Ca3Ge13Ir4 [#223] by r²SCAN -> electronic density of states N(E_F) with SO coupling 0.35 per eV per atom
HfNi5Sb [#123] by r²SCAN -> electronic density of states N(E_F) with SO coupling 0.49 per eV per atom
Au4Ba3In7 [#12] by r²SCAN -> electronic density of states N(E_F) with SO coupling 0.55 per eV per atom
Hf2Ni2Sb [P4/mbm] by r²SCAN -> electronic density of states N(E_F) with SO coupling 0.32 per eV per atom